First-principles data

SnF4 adsorbed on the hydroxylated α-Al2O3 (0001) surface (15.3 bridging OH nm⁻²), adsorbed as the whole molecule, 0.73 per square nanometre by HSE06-D3//r2SCAN+rVV10 (remark: not checked against measurements; at best metastable, as a reacted form is lower in r2SCAN+rVV10; a bond of the surface opens) → adsorption energy, defined as E(adsorbate/surface) − E(surface) − E(free adsorbate) -2.21 eV
interstitial O in amorphous In-Ga-Zn-O with an In:Ga:Zn atomic ratio of 10:1:1, site hosting a peroxide anion at net defect charge 0, cation–O distances 2.00 Å (Zn) and 2.14 Å (In) for one atom, 2.17 and 2.41 Å (both In) for the other by DFT-r2SCAN (remark: a learned potential made the glass; not checked against measurements, and a related check on crystals missed; a single hole may be bound too weakly; one site in one model; a lower form of another sort isn't counted) → trap depth E_c − E_t (0/-) 0.25 eV, trap depth E_c − E_t (-/2-) 0.71 eV, acceptor ionization energy (0/-) 0.74 eV, trap level E_t − E_v (-/2-) 0.29 eV
inward diffusion of C at the stepped Mo(321) surface, 1.8 C atoms/nm², from its most stable site on the surface to that up to 2.15 Å deep by RPBE + harmonic transition-state theory on rescaled rev-vdW-DF2 geometries and vibrations → decimal logarithm of the rate constant k in reciprocal seconds at 200 °C -5.6, decimal logarithm of the rate constant k in reciprocal seconds at 300 °C -2.4, decimal logarithm of the rate constant k in reciprocal seconds at 400 °C -0.1
aqueous Si-O bond breaking by two HF etchant molecules in the Si(CH3)(OH)2-OSiH3 cluster model of low-k carbon-doped oxide, 1 M pre-complexed etchant, +3 explicit H2O, associative route, alternative to the lowest route found by ωB97M-V/SMD//B3LYP-D4 (remark: this method missed its lab check) → Gibbs free energy barrier at 25 °C (largest rise from the reactants or any preceding minimum) 73.7 kJ mol⁻¹